Calculated properties

crystal, symmetry, system, theory, result
Ir₂Nb₆B₉, "Fmmm, #69", -, DFT (r2SCAN), ΔEf -0.7 eV/atom
AlCd₂LiTe₄, "Pmn2₁, #31", -, r2SCAN+rVV10, density ρ 4.98 g/cc; ΔE vs. competing phases 1 meV atom⁻¹; atomisation energy per atom 2.93 eV/atom
Ba2Ge2BN, Ama2, -, r2SCAN+rVV10, calculated bandgap energy 0.0 eV
ilmenite-type ZnGeO₃, -, -, r2SCAN+rVV10, ΔEf -1.8 eV/atom
Cu₂Y₂O₃HSeS, "R3̄m, #166", -, r2SCAN+D4, density ρ 5.37 g/cc; density of states at the Fermi level 0.132 per eV per atom
AlZnPt₂(111) slab, "I4/mmm, #139", -, r2SCAN+rVV10, surface energy γ 1.9 J m⁻²
AlGaS₃, "P321, #150", "scheme: MBD-FI, parts: layers", HSE06+MBD-FI (on r2SCAN+rVV10's structures), E_exf (HSE06+MBD-FI) 9.2 meV/Å^2
Ti₄ZnLiO₈(100) slab, "F4̄3m, #216", -, DFT (r2SCAN), workfunction 2.5 eV